Computed values

## HfZrMoNb2N5 (space group Imm2)
SevenNet-l3i5 (machine-learned potential) results
lowest optical phonon at the zone centre (negative if imaginary): -89.98 cm⁻¹

## 3R-MoS2 (space group R3m), +1.5% biaxial strain in the (0001) plane
DFT (LDA) results
lowest optical phonon at the zone centre (negative if imaginary): 290.6 cm⁻¹

## HfCrFe$_2$ (space group P4/mmm, No. 123), ε_[001] = -1.2%, uniaxial
PET-MAD-S 1.6 (machine-learned potential) results
lowest optical phonon at the zone centre (negative if imaginary): 92.01 cm⁻¹

## Sc3AlN4 (space group P-43m), +1.5% uniaxial strain along [110]
SevenNet-0+D3(BJ) (machine-learned potential) results
lowest optical phonon at the zone centre (negative if imaginary): 210.1 cm⁻¹

## TaSbO5 (space group I4mm)
DFT (PBE) results
lowest optical phonon at the zone centre (negative if imaginary): -152.6 cm⁻¹

## Mg$_2$Cd$_2$Se$_3$Te (space group P3m1, No. 156)
DFT (PBEsol) results
lowest optical phonon at the zone centre (negative if imaginary): 25.52 cm⁻¹

## WNbMo$_2$ (space group P2/m, No. 10)
SevenNet-l3i5 (machine-learned potential) results
lowest optical phonon at the zone centre (negative if imaginary): 110.9 cm⁻¹

## ordered Sn$_{0.5}$Ge$_{0.5}$O$_2$ (space group Cmmm, No. 65), ε$_{biax}$ = +2% in the (001) plane, all other strains zero
DFT (LDA) results
lowest optical phonon at the zone centre (negative if imaginary): 126.0 cm⁻¹

## rhombohedral KNbO3 (space group R3m), -0.5% uniaxial strain along [11-20]
DFT (PBE) results
lowest optical phonon at the zone centre (negative if imaginary): 173.1 cm⁻¹
mean electronic relative permittivity: 5.130
long-wavelength refractive index (mean over directions): 2.265
expt.: unstrained KNbO3 (Amm2): electronic permittivity = 4.69, refractive index = 2.3

## MgZnGa4O8 (space group F-43m)
SevenNet-0+D3(BJ) (machine-learned potential) results
lowest optical phonon at the zone centre (negative if imaginary): 117.2 cm⁻¹

## Hf2Au (space group I4/mmm), +1.5% biaxial strain in the (001) plane, other dimensions held
DFT (PBEsol) results
lowest optical phonon at the zone centre (negative if imaginary): 74.15 cm⁻¹

## In$_3$GaSe$_3$S, two-dimensional structure, biaxial strain ε$_∥$ = +0.75%
DFT (PBEsol) results
lowest optical phonon at the zone centre (negative if imaginary): 41.42 cm⁻¹

## PbAs$_2$S$_2$Te$_2$ (space group R-3m, No. 166)
DFT (LDA) results
lowest optical phonon at the zone centre (negative if imaginary): 38.76 cm⁻¹

## ordered InP$_{0.5}$As$_{0.5}$ (space group P-4m2, No. 115), -1% biaxial strain parallel to (110)
DFT (PBE) results
lowest optical phonon at the zone centre (negative if imaginary): 55.83 cm⁻¹

## ZrSi$_7$C$_8$ (space group P3m1, No. 156)
DFT (PBEsol) results
lowest optical phonon at the zone centre (negative if imaginary): -40.81 cm⁻¹

## fluorite-type lutetium dihydride (space group Fm-3m, No. 225), -1% biaxial strain parallel to (001)
PET-OMat-S (machine-learned potential) results
lowest optical phonon at the zone centre (negative if imaginary): 991.2 cm⁻¹

## VCoSi (space group F-43m, No. 216), ε_[001] = +1%, uniaxial
PET-OMat-S+D3(BJ) (machine-learned potential) results
lowest optical phonon at the zone centre (negative if imaginary): 307.6 cm⁻¹

## platinum disulfide (space group P-3m1, No. 164), uniaxial ε_[11-20] = -1.5%, ε$_⊥$ = 0
GFN1-xTB (tight binding) results
lowest optical phonon at the zone centre (negative if imaginary): -283.2 cm⁻¹

## Zn2SSe (space group P3m1), +2.4% biaxial strain in the (0001) plane
DFT (PBEsol) results
lowest optical phonon at the zone centre (negative if imaginary): 40.19 cm⁻¹
mean electronic relative permittivity: 6.778
long-wavelength refractive index (mean over directions): 2.603

## Ga$_3$NAs$_2$ (space group I-4m2, No. 119)
PBE+D3 results
lowest optical phonon at the zone centre (negative if imaginary): 85.74 cm⁻¹

## rubidium hexafluorostannate (space group P-3m1, No. 164)
DFT (PBE) results
lowest optical phonon at the zone centre (negative if imaginary): 35.37 cm⁻¹
mean electronic relative permittivity: 2.102
long-wavelength refractive index (mean over directions): 1.450
birefringence (extraordinary less ordinary index): -0.017

## SnPbGe2 (space group R3m)
DFT (PBE) results
lowest optical phonon at the zone centre (negative if imaginary): 34.92 cm⁻¹

## Pd$_3$Ag$_3$Sn$_2$ (space group Pmm2, No. 25)
DFT (PBEsol) results
lowest optical phonon at the zone centre (negative if imaginary): 56.95 cm⁻¹

## HgCdSe2 (space group P3m1), at 1 GPa
PBEsol+D3(BJ) results
lowest optical phonon at the zone centre (negative if imaginary): 16.85 cm⁻¹